Calculated properties

Compound, Space group, System, Functional, Remark, Result, experimental value
Cd5 Mg1 S6, "P31m, trigonal", +3% axial strain along [0001] at fixed cross-section, r2SCAN, -, calculated band gap 1.82 eV, -
rutile (titanium dioxide), -, -, HSEsol, -, calculated smallest valence-to-conduction band gap at the same k-point 3.252 eV, smallest direct gap 3.2 eV (rutile)
Mo3 N4 Ti1, "C2/m, monoclinic", -, PBEsol, -, heat of formation -0.94 eV atom⁻¹, -
C3 Nb1 W2, "P-3m1, trigonal", -, LDA, -, DOS at the Fermi level 0.426 states/eV per atom, -
antiperovskite Cr3GaN, -, -, PBEsol, -, polycrystalline Poisson's ratio ν (Hill average) 0.296; aggregate compressional wave velocity V_P 7.597 km/s; polycrystalline shear wave velocity 4.087 km/s; Debye characteristic temperature from elastic data 615.0 K, -
Bi2 Ga1 O6 Sc1, "R3, rhombohedral", -, SevenNet-l3i5 (machine-learned potential), -, polycrystalline shear modulus in the Voigt-Reuss-Hill approximation 47.99 GPa; modulus of elasticity (Hill average) 124.5 GPa; elastic stiffness c11 202.4 GPa; elastic stiffness c12 103.8 GPa; elastic stiffness c13 49.27 GPa; elastic stiffness c33 141.8 GPa, -
Ba3 Hf1 O9 Zr2, "P4/mmm, tetragonal", -, PBE, doubtful, m_h* (harmonic average over directions) 1.221 m_e, -
Ag2 Mo5, "Fmmm, orthorhombic", "ε_biax = -2.25% in the (001) plane, all other strains zero", EAM (force field), -, elastic strain energy 24.61 meV/atom; mean in-plane stress (negative in compression) -11.27 GPa, -
N3 Sc2 Y1, "C2/m, monoclinic", -, PBEsol, -, heat of formation -1.98 eV atom⁻¹, -
Al1 Co2 Ga1, "Fm-3m, cubic", lattice parameters set to Co2MnGa values, LDA, -, total magnetic moment per atom 0.00 μB/atom, -
Mg3 O4 Zn1, "Cmmm, orthorhombic", -, HSE06+D3(BJ)-ATM, -, calculated band gap 5.25 eV, -
Al1 As1 C1 W1, "P3m1, trigonal", -, LDA, -, average DOS within approximately ±0.2 eV of the Fermi level 0.535 states/eV per atom; ⟨v_F⟩ 6.568 10⁵ m/s, -
Hf2 Nb1 Si8 Ti5, "Pmm2, orthorhombic", -, r2SCAN, -, heat of formation -0.48 eV atom⁻¹, -
chromium nitride, "I4/mmm, tetragonal", uniaxial strain ∥ [001]: +1%, PBEsol, -, lattice constant a 2.880 Å; unit-cell parameter c 4.100 Å; density ρ 6.445 g/cm³; mean nearest-neighbour distance 2.037 Å; minimum distance from Cr to its nearest neighbors 2.037 Å; first-shell Cr bond distance (max.) 2.050 Å, "unstrained CrN (B1, Fm-3m): density 6.1 g/cm³ (X-ray density)"
C4 Nb1 Ta3, "C2/m, monoclinic", uniaxial strain ∥ [001]: +1%, LDA, -, average DOS within approximately ±0.2 eV of the Fermi level 0.341 states/eV per atom, -
As2 Ca1 Cd2, "P-3m1, trigonal", -, MS2, -, calculated band gap 0.53 eV, -